Calculated properties

Crystal & Symmetry & System & Method & Remark & Result \\
\hline
Al$_{8}$LaMn$_{4}$ & #139 & - & LDA & - & DOS within ~0.4 eV of E$_{F}$ 0.652 states/eV per atom; spin polarization P close to the Fermi level -26.69 %; maximum site-projected spin moment 2.461 Bohr magnetons \\
Mo$_{3}$P & #121 & - & LDA & - & DOS within ~0.4 eV of E$_{F}$ 0.712 states/eV per atom \\
WMo3STe7 & Pm & +4.5% shear strain between [010] and [001] & LAK & - & DOS within ~0.4 eV of E$_{F}$ 0.253 states/eV per atom \\
HfSi$_{2}$Ta & #25 & under an applied pressure of 2.5 GPa & r²SCAN+SOC & - & DOS within ~0.4 eV of E$_{F}$ 0.417 states/eV per atom \\
N$_{6}$Nb$_{5}$Zr & #65 & - & BLYP & - & DOS within ~0.4 eV of E$_{F}$ 0.473 states/eV per atom \\
Co$_{2}$In$_{5}$Zr$_{4}$ & #10 & -1.5% isotropic strain within the (001) plane & PBEsol & - & DOS within ~0.4 eV of E$_{F}$ 0.547 states/eV per atom; strain-induced change in total energy 5.372 meV per atom; average of the two in-plane principal stresses (tension taken as positive) -2.802 GPa \\
cubic O$_{3}$PbV & #221 & in the ferromagnetic phase & revPBE & - & DOS within ~0.4 eV of E$_{F}$ 0.392 states/eV per atom; spin polarization P close to the Fermi level 27.61 %; maximum site-projected spin moment 0.361 Bohr magnetons \\
ordered Ta$_{0.5}$Nb$_{0.5}$N & #174 & - & rSCAN & doubtful & DOS within ~0.4 eV of E$_{F}$ 0.116 states/eV per atom \\
ordered TiS$_{1.75}$Se$_{0.25}$ & #156 & - & rev-vdW-DF2 & - & DOS within ~0.4 eV of E$_{F}$ 0.309 states/eV per atom \\
ordered NbMoS$_{1.5}$Se$_{2.5}$ & #156 & - & r²SCAN & doubtful & DOS within ~0.4 eV of E$_{F}$ 0.350 states/eV per atom \\
Nb$_{3}$Pt$_{4}$Si$_{4}$W & #6 & - & rSCAN & - & DOS within ~0.4 eV of E$_{F}$ 0.530 states/eV per atom \\
HfN$_{3}$RuZr & #11 & constrained to the HfZrNbN$_{3}$ lattice & revPBE & doubtful & DOS within ~0.4 eV of E$_{F}$ 0.383 states/eV per atom \\
Co$_{3}$Nb$_{2}$Ta & #123 & in the ferromagnetic phase & PBEsol & - & DOS within ~0.4 eV of E$_{F}$ 1.099 states/eV per atom; spin polarization P close to the Fermi level -3.30 %; maximum site-projected spin moment 1.423 Bohr magnetons \\
CuLiS$_{8}$Ti$_{4}$ & #216 & - & PBE & doubtful & DOS within ~0.4 eV of E$_{F}$ 0.493 states/eV per atom \\
CaMgO$_{8}$Pt$_{6}$ & #200 & +1% isotropic strain within the (110) plane & PBEsol & doubtful & DOS within ~0.4 eV of E$_{F}$ 0.229 states/eV per atom \\
Au$_{2}$Ba$_{3}$ & #148 & under an applied pressure of 2 GPa & r²SCAN & - & DOS within ~0.4 eV of E$_{F}$ 0.831 states/eV per atom \\
ordered WGe$_{0.5}$Si$_{0.5}$O$_{4}$ & #47 & applied [001]–[100] shear of +6.75% & r²SCAN & - & DOS within ~0.4 eV of E$_{F}$ 0.312 states/eV per atom \\
Fe$_{3}$Ni$_{5}$PdPt$_{3}$ & #47 & - & WC & - & DOS within ~0.4 eV of E$_{F}$ 0.944 states/eV per atom; spin polarization P close to the Fermi level -49.25 %; maximum site-projected spin moment 3.037 Bohr magnetons \\
MoNbSe$_{8}$W$_{2}$ & #44 & - & GFN1-xTB (tight binding) & - & DOS within ~0.4 eV of E$_{F}$ 0.315 states/eV per atom \\
CN$_{5}$Ta$_{7}$W & #38 & - & BLYP & - & DOS within ~0.4 eV of E$_{F}$ 0.372 states/eV per atom \\
Al$_{2}$CoRu & #141 & - & rSCAN & - & DOS within ~0.4 eV of E$_{F}$ 0.474 states/eV per atom \\
SnPt3Se8 & C2/m & +2% biaxial strain in the (100) plane & rev-vdW-DF2 & - & DOS within ~0.4 eV of E$_{F}$ 0.231 states/eV per atom \\
ordered NbW$_{0.5}$Mo$_{0.5}$Se$_{4}$ & #44 & - & LAK & - & DOS within ~0.4 eV of E$_{F}$ 0.374 states/eV per atom \\
CuAu-I-type MnPd & - & - & LAK & doubtful: the run may have ended in a false, metastable or unconverged electronic or spin state & DOS within ~0.4 eV of E$_{F}$ 0.323 states/eV per atom \\
Nb$_{3}$O$_{8}$W & #12 & - & r²SCAN & - & DOS within ~0.4 eV of E$_{F}$ 0.426 states/eV per atom \\
Co3Ni2Si10 & C2/m & - & LDA & - & DOS within ~0.4 eV of E$_{F}$ 0.215 states/eV per atom \\
AuIn$_{4}$Ni$_{6}$Pd & #25 & under biaxial strain of +1.6% in the (001) plane, other dimensions fixed & PBE & - & DOS within ~0.4 eV of E$_{F}$ 0.786 states/eV per atom; strain-induced change in total energy 6.465 meV per atom; average of the two in-plane principal stresses (tension taken as positive) 3.570 GPa \\
Fe3Co3O8 & R-3m & - & PBEsol & - & DOS within ~0.4 eV of E$_{F}$ 0.843 states/eV per atom; spin polarization P close to the Fermi level -12.12 %; maximum site-projected spin moment 3.066 Bohr magnetons \\
GeSiSn & #25 & +1.5% [001] uniaxial strain, lateral dimensions fixed & SCAN & - & DOS within ~0.4 eV of E$_{F}$ 0.087 states/eV per atom; strain-induced change in total energy 1.854 meV per atom; uniaxial normal stress (compression negative) 1.487 GPa \\
Co$_{4}$Fe$_{3}$Pd$_{5}$ & #47 & - & PBE & - & DOS within ~0.4 eV of E$_{F}$ 0.877 states/eV per atom; spin polarization P close to the Fermi level -64.24 %; maximum site-projected spin moment 3.109 Bohr magnetons \\
BaH2Cu3V2O10 & C2/m & +1% biaxial strain in the (010) plane & PBEsol & - & DOS within ~0.4 eV of E$_{F}$ 0.400 states/eV per atom; strain-induced change in total energy 1.028 meV per atom; average of the two in-plane principal stresses (tension taken as positive) 1.507 GPa \\
Co$_{17}$Th$_{2}$ & #166 & uniaxial strain ε = +3% along [11$\bar{2}$0] & LDA & - & DOS within ~0.4 eV of E$_{F}$ 1.386 states/eV per atom; spin polarization P close to the Fermi level -49.16 %; maximum site-projected spin moment 1.486 Bohr magnetons \\